Calculated properties

Calculations on rhombohedral Bi₄Se₃ (0001) covered by cubic AuZn (111) with r2SCAN+rVV10 yield a work of interfacial separation of 0.989 J/m2, a closest atomic contact across the interface of 2.80 Å and a Φ(AuZn) − Φ(Bi₄Se₃) of 0.242 eV.
Calculations on hexagonal NbB₂ (101̄1) covered by tetragonal NbRu (101) with r2SCAN+rVV10 yield a work of interfacial separation of 4.14 J/m2, a closest atomic contact across the interface of 2.18 Å and a Φ(NbRu) − Φ(NbB₂) of 0.192 eV.
Calculations on hexagonal MoSe₂ (0001) covered by rhombohedral RbDyO₂ (0001) with r2SCAN+rVV10 yield a work of interfacial separation of 0.332 J/m2, a closest atomic contact across the interface of 3.72 Å and an interfacial dipole energy of -2.82 eV.
Calculations on rhombohedral LaCuO₂ (011̄2) covered by rhombohedral Bi (0001) with r2SCAN+rVV10 (remark: this method failed a lab check: work of separation) yield a work of interfacial separation of 0.415 J/m2.
With r2SCAN+rVV10, we obtain for M'-type GdTaO₄ (001) covered by hexagonal SrAg₅ (112̄1) (remark: this method failed a lab check: work of separation) a work of interfacial separation of 0.933 J/m2.
Calculations on monoclinic BiVO₄ (010) covered by orthorhombic antiperovskite Ba₃GeO (010) with r2SCAN+rVV10 yield a work of interfacial separation of 1.21 J/m2, a closest atomic contact across the interface of 2.13 Å and an interfacial dipole energy of -2.69 eV.
Calculations on monoclinic MoO₂ (100) covered by bct In (101), lattice match 3 with r2SCAN+rVV10 yield a work of interfacial separation of 0.960 J/m2, a closest atomic contact across the interface of 2.31 Å and a Φ(In) − Φ(MoO₂) of -0.334 eV.
Calculations on face-centered cubic Au (110) covered by orthorhombic ZrPtGe (001), lattice match 3 with r2SCAN+rVV10 yield a work of interfacial separation of 2.80 J/m2, a closest atomic contact across the interface of 2.48 Å and a Φ(ZrPtGe) − Φ(Au) of -0.539 eV.
Calculations on Ca(001) on TaN-ended Ta2N(10−11) (ε-Fe2N structure) with r2SCAN+rVV10 yield a work of separation (WoS) of 1.83 J/m2, an effective work of adhesion min(W_sep, 2γ_metal) of 1.10 J/m2, a θc of 0 degrees and a vertical distance across the interface of 1.79 Å.
With r2SCAN+rVV10, we obtain for L21 Co₂FeGa (100) covered by tetragonal TiAl (110) a work of interfacial separation of 5.85 J/m2, a closest atomic contact across the interface of 2.45 Å and a Φ(TiAl) − Φ(Co₂FeGa) of -0.0683 eV.
With r2SCAN+rVV10, we obtain for α-Al (111) covered by cubic NiMnSb (111) a work of interfacial separation of 2.38 J/m2, a closest atomic contact across the interface of 2.53 Å and a Φ(NiMnSb) − Φ(Al) of -0.689 eV.
Calculations on tetragonal Bi₂O₂Se (101) covered by face-centered cubic Au (111), lattice match 2 with r2SCAN+rVV10 (remark: this method failed a lab check: work of separation) yield a work of interfacial separation of 0.685 J/m2.
With r2SCAN+rVV10, we obtain for cubic Co₂MnGa (110) covered by α-W (110) a work of interfacial separation of 5.26 J/m2, a closest atomic contact across the interface of 2.45 Å and a Φ(W) − Φ(Co₂MnGa) of -0.0215 eV.
Calculations on chalcopyrite CaGeN₂ (001) covered by hexagonal GaN (112̄0) with r2SCAN+rVV10 yield a work of interfacial separation of 3.18 J/m2, a closest atomic contact across the interface of 1.89 Å and an interfacial dipole energy of 1.98 eV.
Calculations on NaCl-type LaBi (100) covered by hexagonal TaB₂ (101̄1) with r2SCAN+rVV10 yield a work of interfacial separation of 1.45 J/m2, a closest atomic contact across the interface of 2.66 Å and a Φ(TaB₂) − Φ(LaBi) of 0.669 eV.
With r2SCAN+rVV10, we obtain for tetragonal MgF₂ (100) covered by rhombohedral KSmS₂ (101̄4) a work of interfacial separation of 0.376 J/m2, a closest atomic contact across the interface of 2.40 Å and an interfacial dipole energy of -0.791 eV.
With r2SCAN+rVV10, we obtain for Ba (110) deposited on Nb₂C (011̄2) a work of separation (WoS) of 1.59 J/m2, an effective work of adhesion min(W_sep, 2γ_metal) of 0.798 J/m2, a θc of 0 degrees and a vertical distance across the interface of 2.30 Å.
With r2SCAN+rVV10, we obtain for P63/mmc Mg(0001) on Pm-3m ErMg(100), fit 3 a work of interfacial separation of 1.69 J/m2, a closest atomic contact across the interface of 3.13 Å and a Φ(Mg) − Φ(ErMg) of 0.729 eV.
With r2SCAN+rVV10, we obtain for F-43m GaAs(110) on Fm-3m SrTe(100), fit 2 a work of interfacial separation of 0.359 J/m2, a closest atomic contact across the interface of 2.83 Å and an interfacial dipole energy of 0.950 eV.
With r2SCAN+rVV10, we obtain for F-43m CdSe(100) on P4mm BaTiO3(100) a work of interfacial separation of 0.636 J/m2, a closest atomic contact across the interface of 2.30 Å and an interfacial dipole energy of 0.739 eV.
Calculations on trigonal Nd₂O₂S (0001) covered by hexagonal Zr (0001) with r2SCAN+rVV10 (remark: this method failed a lab check: work of separation) yield a work of interfacial separation of 1.83 J/m2.
With r2SCAN+rVV10, we obtain for scheelite ZrGeO₄ (001) covered by columbite-type MgNb₂O₆ (010) a work of interfacial separation of 2.18 J/m2, a closest atomic contact across the interface of 2.21 Å and an interfacial dipole energy of -0.124 eV.
With r2SCAN+rVV10, we obtain for post-perovskite CaPtO₃ (011) covered by hexagonal TiB₂ (101̄2) (remark: this method failed a lab check: work of separation) a work of interfacial separation of 4.56 J/m2.
Calculations on trigonal BaMg₂P₂ (101̄1) covered by face-centered cubic Au (110), lattice match 3 with r2SCAN+rVV10 (remark: this method failed a lab check: work of separation) yield a work of interfacial separation of 1.68 J/m2.
Calculations on cubic CoSi (100) covered by tetragonal Ta₄N₅ (100), lattice match 2 with r2SCAN+rVV10 yield a work of interfacial separation of 2.52 J/m2, a closest atomic contact across the interface of 1.92 Å and a Φ(Ta₄N₅) − Φ(CoSi) of -1.28 eV.
With r2SCAN+rVV10, we obtain for rhombohedral YOF (0001) covered by cubic BaF₂ (111) a work of interfacial separation of 0.528 J/m2, a closest atomic contact across the interface of 2.22 Å and an interfacial dipole energy of -0.637 eV.
With r2SCAN+rVV10, we obtain for anti-K2NiF4-type Ca₄P₂O (001) covered by face-centered cubic Ag (100) (remark: this method failed a lab check: work of separation) a work of interfacial separation of 1.03 J/m2.
With r2SCAN+rVV10, we obtain for Im-3m Li(100) on Fd-3m HfMo2(100) a work of interfacial separation of 2.29 J/m2, a closest atomic contact across the interface of 2.71 Å and a Φ(Li) − Φ(HfMo₂) of -0.688 eV.
Calculations on rhombohedral LiCoO₂ (0001) covered by cubic RuSi (100) with r2SCAN+rVV10 yield a work of interfacial separation of 0.904 J/m2, a closest atomic contact across the interface of 2.44 Å and an interfacial dipole energy of 2.37 eV.
Calculations on F-43m BN(110) on I41/a NbO2(100) with r2SCAN+rVV10 yield a work of interfacial separation of 0.946 J/m2, a closest atomic contact across the interface of 1.46 Å and an interfacial dipole energy of 1.29 eV.
With r2SCAN+rVV10, we obtain for fcc Cu (110) covered by tetragonal Nb₃Si (100), lattice match 3 a work of interfacial separation of 3.56 J/m2, a closest atomic contact across the interface of 2.27 Å and a Φ(Nb₃Si) − Φ(Cu) of -0.649 eV.
Calculations on cubic PtP₂ (100) covered by orthorhombic Sr₃P₄ (110) with r2SCAN+rVV10 yield a work of interfacial separation of 1.32 J/m2, a closest atomic contact across the interface of 2.24 Å and an interfacial dipole energy of -2.19 eV.